Simulation summary

Zn11AuSr in P-1, triclinic, neutral missing zinc atom (next to 10 Zn), 26-atom cell, from the pure elements by PBEsol -> E_form 0.81 eV
FeNi, (110)-oriented film, about 10 Å thick ({110} on the underlying cubic axes), with Mn for the outermost Fe by r2SCAN -> work function Φ 3.92 eV
PtPS(0 0 1) surface in P213, cubic, 8.7 Å film by HSEsol+SOC (remark: doubtful: it includes the strain energy of another functional's geometry) -> surface formation energy 0.37 J/m²
CrHf2N3(0 0 1) surface in I4/mmm, tetragonal, 13.1 Å film by MS-B86bl -> net magnetization 0.46 Bohr magnetons per atom
MgB7 in Imma, orthorhombic by r2SCAN -> formation enthalpy -0.16 eV atom⁻¹
Hf4RhAu in P4/mmm, neutral Hf-on-Rh antisite, 24-atom cell by rev-vdW-DF2 -> density of states N(E) averaged over approximately E_F ± 0.4 eV 0.854 states/eV per atom
hexagonal WSi2, silicon-site thallium, 1 in 18 by r2SCAN -> unit-cell edge length a 4.649 Å, unit cell dimension c 6.628 Å, average nearest-neighbor distance at the 10-coordinate dopant site 2.731 Å, volume change per atom 3.273 %
K2PdSe2 in Cmc21 by r2SCANh -> theoretical bandgap 1.85 eV
Mg3IrCu2 in P-3m1 by PBEsol -> density of states N(E) averaged over approximately E_F ± 0.4 eV 0.317 states/eV per atom
Cd4Sr2CaBa in Pm, monoclinic by HSE06 -> cell volume per atom 39.2 Å³/atom
VSr3N3 in Cmcm, orthorhombic, neutral missing nitrogen atom (site 1 of 2), 28-atom cell by r2SCAN (remark: doubtful: differences from other cells or methods may come from unequal k-meshes, smearings or other settings) -> largest local magnetic moment (spin contribution) 0.728 μ_B
RbFeO6I in P312, (11-20) surface, 5.0 Å film by HSE06 -> theoretical bandgap 3.25 eV
rhombohedral NbKO3, potassium-site rubidium, 1 in 7 by HSE06 (remark: doubtful: it includes the strain energy of another functional's geometry) -> substitutional energy 0.49 eV
Cu3AsTe4(1 1 0) surface in Pmn21, orthorhombic, 10.9 Å film by HISS -> theoretical bandgap 0.00 eV
Ti7CN6 in C2/m, neutral Ti vacancy (site 1 of 4), 42-atom cell by HSE06 -> density of states N(E) averaged over approximately E_F ± 0.4 eV 0.269 states/eV per atom
Pt5MgP in P4/mmm, tetragonal, magnesium-site lead, 1 in 4 by SCAN -> density of states N(E) averaged over approximately E_F ± 0.4 eV 0.307 states/eV per atom
Ga4P2AsSb in Pm, Sn substituting for As, 1 in 4 by r2SCAN+D3(BJ)+SOC (remark: doubtful) -> substitutional energy 1.52 eV
BiSnAg(1 0 0) surface in I4mm, tetragonal, 8.4 Å film by PBEsol -> work function Φ 4.19 eV
Ta4AlC3 in P63/mmc, Cd substituting for Al, 16.7% Cd by PBEsol -> density of states N(E) averaged over approximately E_F ± 0.4 eV 0.276 states/eV per atom
Cr2W8NbTi3Ta2 in Pm, monoclinic by r2SCAN -> theoretical bandgap 0.00 eV
Cu9Pd2Pt in P4/mmm, tetragonal, neutral missing copper atom (site 2 of 4), 48-atom cell by r2SCAN -> mean outward relaxation of the nearest neighbours around the defect -0.020 Å, maximum displacement of a host atom from its unrelaxed position 0.070 Å
Sn4CaSe6(0 1 0) surface in Cmm2, orthorhombic, 8.8 Å film by HSE06 -> theoretical bandgap 0.00 eV
FePd2Ni5 in I4/mmm, (100) surface, 3.6 Å film by HSE06 -> density of states N(E) averaged over approximately E_F ± 0.2 eV 0.263 states/eV per atom, spin polarization ratio near the Fermi energy -25.55 %, largest local magnetic moment (spin contribution) 3.308 μ_B
NiRh5Mg2B2 in P4/mbm, tetragonal by PBEsol -> density of states N(E) averaged over approximately E_F ± 0.4 eV 0.679 states/eV per atom, spin polarization ratio near the Fermi energy -21.63 %, largest local magnetic moment (spin contribution) 0.660 μ_B
Cu2Ag2TeO6 in C2/m, monoclinic by PBEsol (remark: not the ground state) -> incompressibility 54 GPa
AgAu5 in P4/mmm, tetragonal, silver-site magnesium, 1 in 4 by MACE-MPA-0 (machine-learned potential) -> substitutional energy -1.21 eV
Sn2FeZr6 in P-62m, hexagonal by r2SCAN+rVV10 -> cell volume per atom 21.2 Å³/atom
PrCo2Si2 in I4/mmm by r2SCAN (remark: doubtful: it includes the strain energy of another functional's geometry) -> formation enthalpy -0.70 eV atom⁻¹
ZnCr4C2P in P-6m2, hexagonal, zinc-site cadmium, 1 in 4 by PET-OMat-S (machine-learned potential) -> substitutional energy 0.41 eV
Au2YbSi2, (100)-oriented film, about 11 Å thick by PBEsol -> unit-cell edge length a 4.252 Å, b lattice parameter 10.02 Å, mean nearest-neighbour (NN) spacing 2.548 Å, thickness between the outermost atoms 8.820 Å
In5AlP2As3Sb in Pm, monoclinic by r2SCAN -> formation enthalpy -0.37 eV atom⁻¹
CoRu5Nb4(1 1 0) surface in C2/m, monoclinic, 11.9 Å film by r2SCAN -> density of states N(E) averaged over approximately E_F ± 0.2 eV 0.746 states/eV per atom